WNbSrO6 (P4/mmm); r2SCAN meta-GGA; V/N 13.4 Å3/atom
lithium hafnate (C2/c); derived from the RPA on formation and cohesion (on r2SCAN's orbitals); RPA formation energy per O atom -6.05 eV
LaFe4Al8 (I4/mmm); r2SCAN meta-GGA; enthalpy of formation -0.34 eV/atom
Lu2B4O9 (C2); r2SCAN meta-GGA; net spin moment 0.00 μB/atom
CrAg2Si (P4mm); r2SCAN meta-GGA; largest local moment 3.17 μ_B; saturation magnetisation μ_0M_s 0.04 T; abs(P(EF)) 6 %
IrNi3O5 (C2/m); r2SCAN+U; V/N 10.2 Å3/atom
AuCd2LiS4 (Cmmm); HSE06 hybrid DFT; calculated energy band gap 0.64 eV
WBaF8 (Pna21); r2SCAN meta-GGA; D_calc 5.49 g/cm^3; signed distance to the hull of all other phases (positive above) -33 meV/atom; energy of cohesion 5.02 eV/atom